Simulation summary

Crystal, Symmetry, Method, Theoretical band gap [eV]
ordered Ge0.1Si0.9, I-4, hybrid DFT (HSE06), 1.1